{"formula": "Rh2O3(II)-type In2O3", "xc": "LDA", "calculated band gap Eg [eV]": 0.87, "experiment": "In2O3 (cubic, Ia-3): band gap = 2.8 eV"}